DFT results

1. ScZr<sub>2</sub>Sn (#63): r²SCAN volume per atom 23.8 Å³ per atom
2. GaPoCl (#58): r²SCAN+rVV10 average electron effective mass 0.23 m_e
3. AgIrBr<sub>4</sub> (#12): r²SCAN+rVV10 mean Bader atomic volume of silver 20.6 Å^3, mean Bader atomic volume of iridium 16.6 Å^3, mean Bader atomic volume of bromine 28.8 Å^3
4. AgAu4Sn (C2/m): r²SCAN ΔE<sub>f</sub> -0.02 eV/atom
5. Ti<sub>4</sub>CoCu (#123): r²SCAN ω<sub>p</sub> 3.56 eV, r.m.s. Fermi speed 3.61 ×10⁵ m/s, electrical resistivity times electron MFP 15.1 ×10⁻¹⁶ Ω m², minimum plasma energy ħω_p 2.51 eV, maximum plasma energy ħω_p 3.98 eV, product of bulk resistivity and mean free path (ρ<sub>0λ</sub>) along the optimal axis 11.7 ×10⁻¹⁶ Ω m²
6. SrSnF<sub>6</sub> (#225): r²SCAN density of states effective mass for electrons 0.72 m_e, effective density of states in the conduction band at room temperature 1.5e+19 cm⁻³, ΔE to next CB 3.43 eV, m<sub>h</sub> 7.9 m_e, hole density-of-states effective mass 26 m_e, N<sub>V</sub> (300 K) 3.2e+21 cm⁻³
7. Mg<sub>2</sub>In<sub>9</sub>Sn (#123): r²SCAN Re ε<sub>r</sub> at 633 nm wavelength -44, optical dielectric constant (imaginary part, 633 nm) 16
8. rosenhahnite (Ca<sub>3</sub>Si<sub>3</sub>O<sub>8</sub>(OH)<sub>2</sub>): r²SCAN ⟨q<sub>Bader</sub>⟩(Ca) 1.64 e, ⟨q<sub>Bader</sub>⟩(H) 0.64 e, ⟨q<sub>Bader</sub>⟩(Si) 3.31 e, ⟨q<sub>Bader</sub>⟩(O) -1.61 e
9. SmGdO<sub>2</sub>Se (#156): r²SCAN E(VB) − E(VB−1) in the spin channel of the valence-band maximum 0.00 eV
10. Ti<sub>2</sub>PdPt<sub>2</sub> (#127): r²SCAN ω<sub>p</sub> 2.91 eV, r.m.s. Fermi speed 3.28 ×10⁵ m/s, electrical resistivity times electron MFP 22.0 ×10⁻¹⁶ Ω m², minimum plasma energy ħω_p 2.44 eV, maximum plasma energy ħω_p 3.67 eV, product of bulk resistivity and mean free path (ρ<sub>0λ</sub>) along the optimal axis 16.4 ×10⁻¹⁶ Ω m²
11. Ca<sub>3</sub>ZnSc<sub>3</sub>S<sub>8</sub> (#166): r²SCAN size of the Zn NMR quadrupolar coupling C<sub>Q</sub> 0.647 MHz, highest NQR transition frequency for Zn 0.194 MHz, V<sub>zz</sub> at the Sc nucleus 1.30 ×10²¹ V/m², scandium electric field gradient (EFG) asymmetry parameter 0.29, size of the Sc NMR quadrupolar coupling C<sub>Q</sub> 6.90 MHz, highest NQR transition frequency for Sc 1.47 MHz
12. Ac<sub>2</sub>HgF<sub>8</sub> (#12): r²SCAN volume per atom 14.6 Å³ per atom
13. Y<sub>2</sub>Rh<sub>6</sub>BC (#225): r²SCAN orbital-resolved DOS at E<sub>F</sub> for Y 4d (eV⁻¹ per Y atom) 0.044, orbital-resolved DOS at E<sub>F</sub> for Rh 4d (eV⁻¹ per Rh atom) 1.02, orbital-resolved DOS at E<sub>F</sub> for B 2p (eV⁻¹ per B atom) 0.020, orbital-resolved DOS at E<sub>F</sub> for C 2p (eV⁻¹ per C atom) 0.018
14. Li<sub>4</sub>Cr<sub>3</sub>Ti<sub>3</sub>Sn<sub>2</sub>O<sub>16</sub> (#8): r²SCAN+U shortest Li–O bond length 1.78 Å, shortest Ti–O bond length 1.93 Å, shortest Cr–O bond length 1.95 Å, shortest Sn–O bond length 2.03 Å
15. RbAgCdBr<sub>4</sub> (#11): r²SCAN+rVV10 shifted to the HSE06 gap direct absorption onset at α = 1 μm⁻¹ 3.70 eV, computed blueshift of the absorption onset from the bandgap 0.18 eV, direct absorption onset at α = 10 μm⁻¹ 4.78 eV, direct absorption coefficient at 589 nm 0.00 per μm, ideal PCE at 0.5 μm absorber thickness (direct transitions only) 0.5 %
16. ordered Rb<sub>1.5</sub>Na<sub>0.5</sub>CoCl<sub>4</sub> (#164): HSE06 computed E<sub>g</sub>^dir 4.62 eV
17. Sc<sub>3</sub>CuAl (#63): r²SCAN magnetisation μ<sub>0M</sub> 0.17 T, spin polarization at the Fermi level 23 %
18. NiIr2Ga3 (P4/mmm): r²SCAN absorption cross section per unit volume of a small sphere in water from 400 to 700 nm 18 μm²/μm³, absorption cross section per unit volume of a small sphere in water from 700 to 1350 nm 5.5 μm²/μm³
19. BaMn2O4(O2)2 (Fddd): HSE06 computed electronic band gap 2.28 eV
20. C<sub>2</sub>O<sub>5</sub>F<sub>2</sub> (#92): r²SCAN+rVV10 density of states effective mass for electrons 9.5 m_e, effective density of states in the conduction band at room temperature 7.4e+20 cm⁻³, ΔE to next CB 0.00 eV, m<sub>h</sub> 14 m_e, hole density-of-states effective mass 19 m_e, N<sub>V</sub> (300 K) 2.1e+21 cm⁻³
21. CsEuS2 (R-3m): r²SCAN+rVV10 volume per atom 30.3 Å³ per atom
22. MoZn<sub>13</sub> (#12): r²SCAN wavelength of the reflectance dip 690 nm, reflectance at the dip minimum 58 %
23. ThPtAl<sub>4</sub>Ge<sub>2</sub> (#166): r²SCAN aluminum 3p occupation number per atom 2.0, normalized first moment of the occupied Al 3p projected density of states about E<sub>F</sub> -4.31 eV, germanium 4s occupation number per atom 1.2, normalized first moment of the occupied Ge 4s projected density of states about E<sub>F</sub> -9.27 eV, germanium 4p occupation number per atom 3.1, normalized first moment of the occupied Ge 4p projected density of states about E<sub>F</sub> -3.34 eV
24. CePtAl<sub>5</sub> (#123): r²SCAN magnetic moment per atom 0.00 Bohr magnetons per atom
25. TiAt2Br (Amm2): HSE06 computed electronic band gap 1.46 eV
26. Rh<sub>8</sub>Pt (#139): r²SCAN volume per atom 13.9 Å³ per atom
27. Zn<sub>2</sub>NiWO<sub>6</sub> (#14): r²SCAN+U size of the Ni NMR quadrupolar coupling C<sub>Q</sub> 18.9 MHz, highest NQR transition frequency for Ni 9.48 MHz, V<sub>zz</sub> at the W nucleus 23.9 ×10²¹ V/m², tungsten electric field gradient (EFG) asymmetry parameter 0.30
28. Au<sub>4</sub>GaSnSb<sub>2</sub> (#139): r²SCAN Re ε<sub>r</sub> at 633 nm wavelength -23, optical dielectric constant (imaginary part, 633 nm) 25
29. C12H14Cl2I4N2Pb (P21/c): r²SCAN+rVV10 computed smallest direct gap including spin–orbit coupling (SOC) 1.82 eV
30. Cu<sub>2</sub>Au<sub>3</sub>Ga (#65): r²SCAN interband ε<sub>2</sub> at 3 eV 9.0, interband ε<sub>2</sub> at 5 eV 5.4
31. ZnP (#2): r²SCAN absorption cross section per unit volume of a small sphere in water from 400 to 700 nm 4.4 μm²/μm³, absorption cross section per unit volume of a small sphere in water from 700 to 1350 nm 1.2 μm²/μm³
32. Ti5Nb5Ge6 (Amm2): r²SCAN ⟨q<sub>Bader</sub>⟩(Ti) 1.13 e, ⟨q<sub>Bader</sub>⟩(Nb) 0.65 e, ⟨q<sub>Bader</sub>⟩(Ge) -1.49 e